Calculated properties

diffusion of the interstitial C along the coincidence interface of Al3Sc(111) with Ta-terminated WC-type TaN(0001) (1:4 surface unit cells, twist angle 0°, in-plane strain in TaN of -1.6% and -1.6%) was studied in DFT (PBEsol) (remark: the same calculation in r2SCAN missed its lab check; an idealized interface), where its E_segr vs the same defect in bulk Al3Sc (<0 = bound) equals -0.72 eV.
Within DFT (PBEsol), diffusion of the pair of substitutional Cu and a vacancy on Al sites along the Σ11 (113)[1-10] symmetric tilt grain boundary in L12 Al3Sc (remark: not checked against measurements) is found to have an E_segr vs the same defect in bulk Al3Sc (<0 = bound) of 0.11 eV.